First-principles data

Task: estimate the optB88-vdW result for hexagonal GaHf2C (space group P6_3/mmc).
Answer: formation energy from the elements -0.84 eV atom⁻¹

Q: What does GGA-PBEsol give for AuCuAl (space group P3m1)?
A: The formation energy from the elements is -0.19 eV atom⁻¹.

Q: What does GGA-PBEsol give for Ga3AlP3Sb (space group Amm2)?
A: The formation energy from the elements is -0.29 eV atom⁻¹.

Task: estimate the r2SCAN+rVV10 result for tetragonal Pd2ZrCa (space group P4/mmm) (remark: doubtful: it includes the strain energy of another functional's geometry).
Answer: formation energy from the elements -0.69 eV atom⁻¹

Task: estimate the r²SCAN result for orthorhombic Al2TiMg5 (space group C222).
Answer: formation energy from the elements 0.02 eV atom⁻¹

Task: estimate the PET-OMAD-S (machine-learned potential) result for cubic Sr3PBr3 (space group Pm-3m).
Answer: formation energy from the elements -1.91 eV atom⁻¹

Task: estimate the HSE06 result for tetragonal ZnAuYLa (space group P4mm).
Answer: formation energy from the elements -0.60 eV atom⁻¹

Task: estimate the r²SCAN result for tetragonal In4AuCu (space group P4/mmm).
Answer: formation energy from the elements -0.19 eV atom⁻¹

Task: estimate the r²SCAN result for trigonal Cu2SrF6 (space group P-31m).
Answer: formation energy from the elements -2.54 eV atom⁻¹

Q: What does vdW-DF-C09 give for monoclinic CdZn2MgS3Se (space group Cm)?
A: The formation energy from the elements is -1.00 eV atom⁻¹.

Q: What does LDA give for tetragonal Ni2CuW (space group I-4m2) (remark: doubtful: it includes the strain energy of another functional's geometry)?
A: The formation energy from the elements is 0.11 eV atom⁻¹.

Task: estimate the r²SCAN result for K2SnHfSe4 (space group P2/m).
Answer: formation energy from the elements -1.28 eV atom⁻¹

As measured, Ni3Si (Pm-3m) has a formation enthalpy of -35.5 kcal/mol, or -0.385 eV/atom (β', cubic).
Q: What does LDA give for Ni3Si (space group Pm-3m)?
A: The formation energy from the elements is -0.55 eV atom⁻¹.

Q: What does vdW-DF2 give for monoclinic ScK2SbS4 (space group P2/m) (remark: doubtful: it includes the strain energy of another functional's geometry)?
A: The formation energy from the elements is -1.50 eV atom⁻¹.

Task: estimate the r2SCAN+rVV10 result for trigonal Cr2VS6 (space group P-31m).
Answer: formation energy from the elements -0.93 eV atom⁻¹

Task: estimate the SevenNet-0 (machine-learned potential) result for tetragonal NiTi2B2 (space group P4/mbm).
Answer: formation energy from the elements -0.79 eV atom⁻¹